Computed values

MgCdZn2Te4 (110) in I-4; r²SCAN+rVV10; surface energy σ: 0.43 J/m^2
TiSe3 (102) in P21/m; r²SCAN+D4; surface energy σ: 0.22 J/m^2
V3GaC (011) in Cmcm; r2SCAN; surface energy σ: 2.49 J/m^2
Nd2InTe (010) in Cmcm; r²SCAN+rVV10; surface energy σ: 0.55 J/m^2
YTa2N4 (001) in Cmcm; r2SCAN; surface energy σ: 1.87 J/m^2
TaNiB2 in Pnma, (101) surface, no spin; r²SCAN+rVV10; surface energy σ: 3.45 J/m^2
Pt2Bi5 (100) in C2/c; r²SCAN+rVV10; surface energy σ: 0.66 J/m^2
Mg2Al2O5 (110) in Ima2; r²SCAN+rVV10 (remark: perhaps lowered by a distortion); surface energy σ: 1.86 J/m^2
Sc3Sn7 (130) in Cmmm; r2SCAN; surface energy σ: 0.68 J/m^2
Nb2Ir6B in Fm-3m, (311) surface; r2SCAN; surface energy σ: 2.38 J/m^2
Nb14S5 (001) in Pnma; r²SCAN+rVV10; surface energy σ: 2.13 J/m^2
In31MoTe16S32 (001) in Cm; r²SCAN+rVV10; surface energy σ: 0.51 J/m^2
CaAgBi2 (101) in P4/nmm; r²SCAN+rVV10 (remark: perhaps lowered by a distortion); surface energy σ: 0.67 J/m^2
Pt13B2 in P-1, (-111) surface; r2SCAN; surface energy σ: 1.65 J/m^2
MnNiAl2 (100) in I4/mmm; r2SCAN; surface energy σ: 1.59 J/m^2
orthorhombic LaInO3 (120); r²SCAN+rVV10; surface energy σ: 1.53 J/m^2